Simulation summary

With MACE-MPA-0 (machine-learned potential), we obtain for ScCu2O4 in I41/a, tetragonal a G_Hill of 62.15 GPa, an E_VRH of 166.0 GPa, a single-crystal elastic constant C11 of 256.1 GPa, a single-crystal elastic constant C12 of 123.1 GPa, a single-crystal elastic constant C13 of 108.0 GPa and a single-crystal elastic constant C33 of 330.6 GPa. With PBEsol, we obtain for Ag2InGaSeTe3 in P1 a G_Hill of 16.08 GPa, an E_VRH of 43.46 GPa, a highest Γ-point phonon frequency of the simulation cell of 216.8 1/cm, a mixing energy relative to Ag2In2SeTe3 and Ag2Ga2SeTe3 in the C2 structure of 1.340 meV atom⁻¹, a Hill-averaged Poisson ratio of 0.351 and a polycrystalline P-wave velocity of 3.425 km/s. Calculations on Ba3InO4F in I4/mcm, tetragonal with SevenNet-l3i5 (machine-learned potential) yield a G_Hill of 23.33 GPa, an E_VRH of 62.77 GPa, a single-crystal elastic constant C11 of 94.18 GPa, a single-crystal elastic constant C12 of 50.60 GPa, a single-crystal elastic constant C13 of 47.58 GPa and a single-crystal elastic constant C33 of 134.3 GPa. With r²SCAN, we obtain for MgCd2S3 in I-4m2 a G_Hill of 18.32 GPa, an E_VRH of 49.95 GPa, a single-crystal elastic constant C11 of 92.16 GPa, a single-crystal elastic constant C12 of 37.23 GPa and a single-crystal elastic constant C13 of 54.22 GPa. Calculations on LiBa2NbO6 in Fm-3m, cubic with MACE-MPA-0 (machine-learned potential) yield a G_Hill of 28.14 GPa, an E_VRH of 75.37 GPa, a single-crystal elastic constant C11 of 106.3 GPa, a single-crystal elastic constant C12 of 64.20 GPa, a single-crystal elastic constant C44 of 34.18 GPa and a Hill-averaged Poisson ratio of 0.339. Calculations on InAl3Sb2As2 in Cm, monoclinic with MACE-MPA-0 (machine-learned potential) yield a G_Hill of 23.48 GPa, an E_VRH of 61.32 GPa, a Hill-averaged Poisson ratio of 0.306, an estimated Vickers hardness (empirical correlation) of 3.546 GPa, a polycrystalline P-wave velocity of 4.367 km/s and a speed of sound (shear waves, polycrystal) of 2.310 km/s. Calculations on Na2MgSiTe4 in I-4, tetragonal with r²SCAN (remark: doubtful: it relaxed to a cell whose proportions differ from the given one's by over 8%) yield a G_Hill of 5.10 GPa, an E_VRH of 14.11 GPa, a single-crystal elastic constant C11 of 42.49 GPa, a single-crystal elastic constant C12 of 18.55 GPa and a single-crystal elastic constant C13 of 20.42 GPa. Calculations on HfRh2Cu in P4/mmm, tetragonal with PET-OMat-S (machine-learned potential) yield a G_Hill of 71.48 GPa, an E_VRH of 190.0 GPa, a single-crystal elastic constant C11 of 242.7 GPa, a single-crystal elastic constant C12 of 130.7 GPa, a single-crystal elastic constant C13 of 171.9 GPa and a single-crystal elastic constant C33 of 236.9 GPa.